{"formula": "amorphous SiO2 with 4.1 OH per nm²", "case": "band of the symmetric C-H stretch of CH3 bonded to N (one mode per cell) at the reacting site after the step O-H* + (O)2Hf(NEtMe)2* → (O)3Hf(NEtMe)* + HNEtMe (earlier: Hf(NEtMe)4 binds at O-H and loses NEtMe as HNEtMe, then the grafted group loses NEtMe as HNEtMe to another O-H), 1.5 nm² cell", "xc": "r2SCAN+rVV10", "remark": "one small patch, and a learned potential made the glass; the product may have lower forms", "mean length of the stretching bonds [Å]": 1.097, "Cartesian force constant between the bond's two atoms (along the bond) [eV/Å²]": 28.4}
{"formula": "HfF4 + CH3CH2OH → Hf(CH3CH2O)F3 + HF (gas-phase protonolysis)", "xc": "PBE0-D3(BJ)//ωB97X-D3(BJ)", "remark": "the same calculation in ωB97M-V missed its lab check on transition metals' reaction enthalpies", "reaction enthalpy at 298 K [kJ/mol]": 26.7}
{"formula": "bare Ru(0001) surface", "case": "band of the umbrella of CH3 bonded to three Ru (one mode per cell) at the reacting site after the step NMe2* → NMe* + CH3* (earlier: NMe2 is adsorbed alone), computational cell 1.0 nm² in area", "xc": "r2SCAN+rVV10", "remark": "such values missed their lab check in r2SCAN+rVV10; the product may have lower forms", "harmonic wavenumber [cm-1]": 1183, "harmonic wavenumber with D in place of H [cm-1]": 890}
{"formula": "(100)-oriented Si0.5Ge0.5 with a 2×1 surface whose dimer atoms each carry one Cl", "case": "etch step (*Si)SiCl3 → *SiCl + SiCl2(g) (SiCl2 leaving; once the site has reacted with 2 Cl2), Si centre, initial d(Si–Cl) = 2.05, 2.05, 2.06 Å, d(Si–Si) = 2.46 Å, breaking the bonds initially 2.06 and 2.46 Å long, 1.22 nm² cell", "xc": "transition-state theory on HSE06-D3(BJ)//r2SCAN+rVV10 with a ωB97M-V cluster correction", "remark": "r2SCAN+rVV10 missed its lab check on barriers; includes the strain of a crowded layer; one random arrangement of the alloy; the products lie above the transition state", "log10 of the rate constant of crossing the barrier in s⁻¹ (25 °C)": 0.2, "log10 of the rate constant of crossing the barrier in s⁻¹ (250 °C)": 5.7, "log10 of the rate constant of crossing the barrier in s⁻¹ (600 °C)": 8.7}
{"formula": "one O atom on free-standing graphene with a single C vacancy whose 3 rim atoms are replaced by N", "case": "at the transition state for permeation", "xc": "r2SCAN+rVV10", "remark": "bonds of the sheet break open", "distance from the sheet's mid-plane [Å]": 0.08, "Bader charge of O [e]": -1.22, "magnetic moment in the PAW sphere of O [μB]": 0.04, "shortest distance from the guest O to the sheet's C [Å]": 1.30, "largest displacement of an atom of the sheet [Å]": 1.12, "deformation energy of the sheet [eV]": 5.80}
{"formula": "AlN(10-10) fully covered with Al–NH2 and N–H groups (one adsorbate per top-layer Al or N)", "case": "band of the antisymmetric N-H stretch of hydrogen-bonded NH2 bonded to Al (one mode per cell) at the reacting site before the step N-H* + N-Hf(NH2)3* → (N)2Hf(NH2)2* + NH3 (earlier: HfCl4 binds at N-H and loses Cl as HCl, then NH3 replaces the grafted group's Cl with NH2, releasing HCl (three times)), computational cell 0.9 nm² in area", "xc": "PBEsol", "remark": "not checked against measurements; another conformer than in r2SCAN+rVV10", "infrared intensity (per cell, field normal to the surface) [km/mol]": 0.2}
{"formula": "amorphous Si2N2O (NH2: 1.7 nm⁻², OH: 3.4 nm⁻², NH: 3.4 nm⁻²)", "case": "surface Si atom (bonded to O and N, and to 2 O of the adsorbate; 1.6 Å below the adsorbate-free surface's top heavy atom) beside reacted RuO4 (turned into H2NO4Ru (with NH2 from the slab, on Si)), at a coverage of 0.85/nm²", "xc": "HSE06 ΔSCF on r2SCAN+rVV10 geometries", "remark": "its lab check passed, but had no case like this; one small patch, and a learned potential made the glass; the surface is metastable, as it has a lower form; other products may be lower; less sure, as electrons probably drifted into a level that the hole pulls down", "core-level Si 2p3/2 binding energy (from the vacuum level of the adsorbate-free surface, calibrated to one measured line) [eV]": 107.00, "core-level Si 2p3/2 binding-energy shift (relative to the substrate's own line) [eV]": 0.30}
{"formula": "Si(110) with one H on each top Si atom", "case": "etch step (*Si)(*SiH)2Si(OH) + OH(g) → (*SiH)2Si(OH)2 + *Si• (OH• breaking the Si-Si back bond), periodic surface cell, 1.25 nm² in area", "xc": "rev-vdW-DF2//r2SCAN+rVV10", "remark": "not checked against measurements", "reaction energy (from the separated reactants to the product) [eV]": -2.60}